| Formula | System | Theory | Remark | Result |
|---|---|---|---|---|
| Si(100)-(2×1):H,OH with one of each on every dimer and all OH along the same edge of the row | Br atom (in HBr; bonded to H; accepting an H bond from O) of reacted HBr (split into Br (with no bond to the surface) and H (on O)), surface coverage 0.85 nm⁻² | r²SCAN+rVV10 | other products may be lower | bromine–hydrogen bond length 1.78 Å; H-to-acceptor distance in the hydrogen bond received from oxygen 2.25 Å; z − z(top heavy atom of the adsorbate-free surface) 0.6 Å |
| bare Ir(111) | Br atom (bonded to H, and to Ir of the surface) of intact adsorbed HBr, coverage 0.98 per nm² | r²SCAN+rVV10 | at best metastable, as a reacted form is lower | bromine–hydrogen bond length 1.44 Å; d(Br–Ir_surf) 2.65 Å; z − z(top heavy atom of the adsorbate-free surface) 2.7 Å |